Task: estimate the DFT (r2SCAN) result for GaIn$_{3}$N$_{2}$Ni$_{8}$ (space group P2$_{1}$/m).
Answer: formation energy per atom -0.11 eV per atom

Q: What does DFT (r2SCAN) give for ZrTiW2N5 (space group R3m)?
A: The formation energy per atom is -0.96 eV per atom.

Task: estimate the DFT (r2SCAN) result for NTa$_{3}$Zr$_{3}$ (space group Fd-3m).
Answer: formation energy per atom -0.51 eV per atom

Q: What does hybrid DFT (HSE06) give for Cu$_{3}$Mn$_{2}$O$_{6}$Ta (space group C2/m)?
A: The formation energy per atom is -1.71 eV per atom.